We ran PBEsol on GeSi4C4Sn (space group P3m1) (-2% biaxial strain in the (10-10) plane) and found that its calculated Eg is 0.00 eV.

We ran PBE on GeSi3 (space group P-4m2) (-1.5% equibiaxial strain in (001)) and found that its volume per atom is 20.7 Å³/atom.

We ran PET-OMat-S (machine-learned potential) on Hf2ZrMoN4 (space group P4mm) and found that its volume per atom is 11.5 Å³/atom.

When cubic perovskite CsPbBr3 (-1.5% uniaxial strain parallel to [110]) is calculated with PBEsol, the E(ε) − E(0) is 0.427 meV atom⁻¹ and the σ (uniaxial, tension positive) is -0.217 GPa.